DFT results

According to LDA, Cl substituting for F in rutile NiF2 (P42/mnm) (1 in 16) (remark: doubtful: it includes the strain energy of another functional's geometry) has a substitution energy of 2.15 eV.
At the r2SCAN+D3(BJ) level, neutral antisite Ga on the Al sublattice (next to 1 N) in Al3Ga3NAs5 (Pm) (24-atom supercell) shows an average DOS within approximately ±0.4 eV of the Fermi level of 0.017 states/eV per atom.
At the r2SCAN level, Hf5Ge3N (P63/mcm) shows an average DOS within approximately ±0.4 eV of the Fermi level of 0.362 states/eV per atom.
At the PBEsol level, a (110)-oriented film of CuSc2S (~10 Å thick, indexed on the ordered crystal's axes, outermost Sc replaced by Lu) shows a WF of 3.06 eV.
According to HISS+SOC, ordered Co2HfSi1.5Ge0.5 (Amm2) has a theoretical E_gap of 0.00 eV.
According to r2SCAN, an ordered GeS0.5Te0.5(100) slab (P2_1/m) (film 5.8 angstroms in thickness) (remark: doubtful: the cell's symmetry or starting geometry may have kept it from a lower structure) has a CBM depth below vacuum of 3.36 eV.
According to AM05, a (111)-oriented film of Sn3Y (thickness of about 11 Å, with substitution of the outermost Sn by Pb) (remark: doubtful) has an average DOS within approximately ±0.2 eV of the Fermi level of 0.604 states/eV per atom.
At the HSE06 level, a (100)-oriented film of Ti2WHfO8 (~10 Å slab cut parallel to {100} of the tetragonal parent structure, with S occupying the outermost O sites) shows a magnetization M of 0.17 μ_B/atom.
According to LDA, neutral antisite Te on the Se sublattice in ordered Mg0.25Hg0.75Se0.5Te0.5 (Cmm2) (32-atom supercell) has a theoretical gap between the highest occupied and lowest unoccupied levels of 0.019 eV.
According to HSE06, Zn4Pt2La (P4_2/mnm) has an average DOS within approximately ±0.4 eV of the Fermi level of 0.333 states/eV per atom.
At the HSE06 level, CoLaGeN (P4/nmm) shows an average DOS within approximately ±0.4 eV of the Fermi level of 0.297 states/eV per atom.
At the PBEsol level, a Ga dopant on a Sn site (8-fold site) in Sn5AgSr2 (I4mm) (substituted fraction x = 1/20) shows an average DOS within approximately ±0.4 eV of the Fermi level of 0.433 states/eV per atom.
At the PBEsol level, a neutral vacant Cu site (site 2 of 4) in Cu4Pt5 (P1) (36-atom supercell, Pt-rich conditions) shows a ΔEf of 1.18 eV.
According to HISS, ordered Cd0.8Hg0.2S0.2Se0.8 (Imm2) has a theoretical width of the largest electronic gap close to EF of 1.561 eV and a theoretical gap between the highest occupied and lowest unoccupied levels of 1.561 eV.
According to r2SCAN+SOC, the (10-10) surface of D019 Ti3Sn (P63/mmc) (15.2 Å film) has a WF of 4.32 eV.
According to LDA, Ti3Al (I4/mmm) has an average DOS within approximately ±0.2 eV of the Fermi level of 1.079 states/eV per atom and an avg. Fermi velocity vF of 2.127 10⁵ m/s.